{"formula": "infinite-layer CaCoO2", "sg": "P4/mmm, tetragonal", "case": "+1.6% uniaxial strain along [100]", "xc": "BLYP+U", "net spin moment [μB per atom]": 0.66}
{"formula": "Co4 Nb1 Ti1", "sg": "F-43m, cubic", "xc": "TPSS", "net spin moment [μB per atom]": 0.21}
{"formula": "Ba2CoIn2O6", "sg": "Cm", "xc": "PBE+U", "net spin moment [μB per atom]": 0.25}
{"formula": "strontium iron niobate", "sg": "P4/mmm, tetragonal", "xc": "LAK", "net spin moment [μB per atom]": 0.49}